Computed values

Crystal	Symmetry	Method	Mean interband ε2 from 800 to 2500 nm
tetragonal CuHf3Pd12	P4/mmm	r2SCAN meta-GGA	20
orthorhombic CuZn3	Pmmn	r2SCAN meta-GGA	3.9
tetragonal CaGaGeIr2	P4/nmm	r2SCAN meta-GGA	36
tetragonal Ag4AlAu5	P4/mmm	r2SCAN meta-GGA	33
orthorhombic B6Ti4V	Cmmm	r2SCAN meta-GGA	32
rhombohedral Rh3ScSi7	R-3c	r2SCAN meta-GGA	16
orthorhombic Ir5Rh4	Immm	r2SCAN meta-GGA	64
tetragonal Al8Fe4Ho	I4/mmm	r2SCAN meta-GGA	33
monoclinic GeLa2Ru	P21/m	r2SCAN meta-GGA	40
hexagonal AuLuSi	P-6m2	r2SCAN meta-GGA	22
tetragonal Mn5Ti4V	P4/mmm	r2SCAN meta-GGA	35
tetragonal Ir5Ti4Zr	P4/mmm	r2SCAN meta-GGA	30
cubic perovskite strontium nickelate	-	r²SCAN+U	13
rhombohedral Ir2La6RhRu	R3	r2SCAN meta-GGA	28
tetragonal CLa2MgY	P4/mmm	r2SCAN meta-GGA	24
orthorhombic LaRuSn	Pnma	r2SCAN meta-GGA	26
monoclinic S8Sc3Zr2	C2/m	r2SCAN meta-GGA	3.3
GaSb4Te7	P-3m1	r²SCAN+rVV10	35
Nb5Si3B	P63/mcm	r2SCAN meta-GGA	46
tetragonal GaHf2Ni2	P4/mbm	r2SCAN meta-GGA	35
orthorhombic InLuRh	Pnma	r2SCAN meta-GGA	37
PaRuPt2	P4/mmm	r2SCAN meta-GGA	23
LaRu2GeC	Cmcm	r2SCAN meta-GGA	28
hexagonal Ga3Sc5	P63/mcm	r2SCAN meta-GGA	33